DFT results

According to transition-state theory on r2SCAN+rVV10 (no better than guessing on published processes), the initial uptake of tetrakis(dimethylamido)hafnium with no inhibitor on uncovered W(110) compared with a NH<sub>2</sub>/NH<sub>3</sub> (3:1)-terminated AlN(0001) surface, one group per top Al atom (precursor gas at 10 Pa) (remark: this method missed its lab check on sticking probabilities; first steps on ideal surfaces, not a film's selectivity; this approach missed its lab check on selectivity; uptake on W(110) may be too high) has a lg of the substrate-to-substrate uptake rate ratio, W(110) divided by AlN, T = 150 °C of 8.2, a lg of the substrate-to-substrate uptake rate ratio, W(110) divided by AlN, T = 250 °C of 8.2 and a lg of the substrate-to-substrate uptake rate ratio, W(110) divided by AlN, T = 350 °C of 8.2.